Computed values

PBEsol predicts that LaP2Ru2 (space group I4/mmm) (r2SCAN structure) has a mean Fermi velocity of 5.03 ×10⁵ m/s.
r2SCAN gives AuBiCa (space group P6_3mc) (r2SCAN structure) (remark: without dispersion, so weakly bound layers or chains may lie too far apart; its Fermi surface is small, so slight doping could change this greatly) a mean Fermi velocity of 6.40 ×10⁵ m/s.